Computed values

At the r2SCAN meta-GGA level, LaY2Ga (P4/mmm, No. 123) shows a largest atomic magnetic moment of 0.35 Bohr magnetons, a saturation magnetization of 0.00 T, a magnitude of the spin polarization at the Fermi level of 0.00 % and a lowest energy among non-FM spin configurations, referenced to FM of -37 meV per magnetic atom.
According to r2SCAN meta-GGA, a (110)-oriented surface of ordered ScGaTi2Ta0.25Nb0.75SbO12 (Cm, No. 8) has an E_surf of 1.1 J/m².
According to r2SCAN meta-GGA, ordered Cs0.5Rb0.5Al3GeSb2 (Pm, No. 6) (temperature: 300) has a phonon thermal conductivity κ_ph in the direction where it is highest, from the Boltzmann equation with r2SCAN at room temperature of 1.13 W/m-K, a κ_L (avg., isotopically pure, 300 K, r2SCAN-BTE) of 1.07 W/m-K, a fractional four-phonon contribution to the inverse lifetime of heat-carrying phonons at room temperature from Boltzmann transport theory at the r2SCAN level of 23.8 %, a phonon mean free path at 50% cumulative lattice thermal conductivity at room temperature (BTE, r2SCAN) of 6.0 nm, an aa component of the lattice thermal conductivity tensor at room temperature (BTE with r2SCAN force constants) of 0.99 W/m-K and a lattice thermal conductivity along the b axis at room temperature (BTE, r2SCAN) of 1.13 W/m-K.
According to r2SCAN meta-GGA, ordered Hf0.5Ti0.5TaRe2 (P4/mmm, No. 123) has a ΔH_f of -0.5 eV atom⁻¹.